{"formula": "Ge3Si", "sg": "R-3", "case": "neutral vacancy on the silicon sublattice, 64-atom cell, Si-rich", "xc": "HSE06", "remark": "doubtful: it includes the strain energy of another functional's geometry", "defect formation energy [eV]": 1.21}
{"formula": "K2NaAg3C6N6", "sg": "P-31m", "case": "neutral Na-on-Ag antisite, 36-atom cell, from the pure elements", "xc": "r2SCAN+rVV10", "defect formation energy [eV]": -1.32}
{"formula": "MoZrS4", "sg": "P-3m1", "case": "neutral sulfur self-interstitial, 48-atom cell, from the pure elements", "xc": "MS1", "remark": "doubtful: it includes the strain energy of another functional's geometry", "defect formation energy [eV]": 2.08}
{"formula": "AuSrSi", "sg": "P3m1", "case": "neutral vacancy on the silicon sublattice, 54-atom cell, from the pure elements", "xc": "WC", "remark": "doubtful: it includes the strain energy of another functional's geometry", "defect formation energy [eV]": 1.40}
{"formula": "In2PtHf6", "sg": "P-62m", "case": "neutral interstitial boron, 27-atom cell, from the pure elements", "xc": "r2SCAN+D3(BJ)-ATM+SOC", "remark": "doubtful: it includes the strain energy of another functional's geometry", "defect formation energy [eV]": 0.20}
{"formula": "FeSc2S4", "sg": "I41/amd", "case": "neutral interstitial lithium, 28-atom cell, from the pure elements", "xc": "r2SCAN", "remark": "doubtful: it includes the strain energy of another functional's geometry", "defect formation energy [eV]": -1.95}
{"formula": "Pd2Rh5Ru", "sg": "I4/mmm", "case": "neutral vacancy on the ruthenium sublattice, 32-atom cell, from the pure elements", "xc": "optPBE-vdW", "remark": "doubtful: it includes the strain energy of another functional's geometry", "defect formation energy [eV]": 1.38}
{"formula": "Ga2AsSb", "sg": "P21", "case": "neutral vacancy on the antimony sublattice, 32-atom cell, from the pure elements", "xc": "HSE06", "remark": "doubtful: it includes the strain energy of another functional's geometry", "defect formation energy [eV]": 0.38}
{"formula": "Cu3SiTe4", "sg": "I-42m", "case": "neutral Cu vacancy (site 2 of 2), 32-atom cell, from the pure elements", "xc": "HSE06", "remark": "doubtful: it includes the strain energy of another functional's geometry", "defect formation energy [eV]": 1.16}
{"formula": "Sc2CoNiGa10", "sg": "P4/mmm", "case": "neutral C interstitial, 28-atom cell, from the pure elements", "xc": "LDA", "remark": "doubtful: it includes the strain energy of another functional's geometry", "defect formation energy [eV]": 1.85}
{"formula": "Cd7ZnS6Se2", "sg": "P3m1", "case": "neutral Se vacancy (next to 4 Cd), 48-atom cell, from the pure elements", "xc": "PBEsol", "defect formation energy [eV]": 2.34}
{"formula": "Al2Zn2Y", "sg": "I4/mmm", "case": "neutral interstitial neon, 25-atom cell, from the pure elements", "xc": "BLYP", "remark": "doubtful: it includes the strain energy of another functional's geometry", "defect formation energy [eV]": 4.32}